DFT results

Crystal & System & Functional & Energy change of the cation on relaxation from the neutral geometry (cation consists of weakly bound fragments) [eV] & E(anion, optimized) − E(anion, neutral geometry) [eV] \\
\hline
gaseous TiF4(NMe3) & name: tetrafluoro(trimethylamine)titanium & ωB97M-V//ωB97X-D3(BJ) & -1.99 & -0.85 \\